DFT results

r2SCAN predicts that Ba5(AsO4)3S (P21/m) has a μ_0M_s of 0.031 T.
r2SCAN gives rubidium zirconium phosphate (R-3c, No. 167) a rigidity modulus of 50.5 GPa, a tensile modulus of 133 GPa, a Poisson's ratio σ of 0.32, a mass density of 3.42 g cm⁻³, an incompressibility K of 122 GPa and a universal anisotropy of 0.91. In the lab, it shows a density of 3.51 g/cm³ (single crystal, directly measured density).
r2SCAN+rVV10 predicts that NpAsTe (P21/m) has an average Bader charge of Np of 1.58 e, an average Bader charge of As of -0.61 e and an average Bader charge of Te of -0.97 e.
r2SCAN+U predicts that Fe2CrO5 (C2/c) has an effective electron mass at 5° to the [101] direction of 12 m0 and an effective electron mass at 17° to the [10−1] direction of 33 m0.
r2SCAN predicts that Ca4PdPt (C2/c, No. 15) has a (ρλ)_max (worst transport axis) of 50.2 ×10⁻¹⁶ Ω m².
HSE06 predicts that Ba3LaPt2O9 (C2/c) has a calculated electronic band gap of 0.34 eV.
r2SCAN predicts that Mg4RhAu (C2/m, No. 12) has a hyperbolic spectral bandwidth Δ(ħω) of 0.00 eV and an average interband ε₂ between 800 and 2500 nm of 33.
r2SCAN gives TiMnRu2 (Fm-3m, No. 225) an orbital-resolved DOS at EF for Ti 3d (eV⁻¹ per Ti atom) of 0.49, an orbital-resolved DOS at EF for Mn 3d (eV⁻¹ per Mn atom) of 0.48 and an orbital-resolved DOS at EF for Ru 4d (eV⁻¹ per Ru atom) of 0.67.